Simulation summary

formula & symmetry & functional & result & lab value \\
\hline
LaAl4Si3 & R-3m & r2SCAN & formation energy -0.2 eV per atom & - \\
rhombohedral ZrZn$_{2}$O$_{4}$ & R$\bar{3}$m & r2SCAN & magnetic moment 0.0 μB per atom & - \\
cubic iron(III) fluoride & P4$_{3}$32 & r2SCAN+U & formation energy -2.5 eV per atom & FeF3 (trigonal, R-3c): formation enthalpy = -1042 kJ/mol \\
orthorhombic MoAl$_{2}$O$_{6}$ & Pbcm & r2SCAN & formation energy -2.7 eV per atom & - \\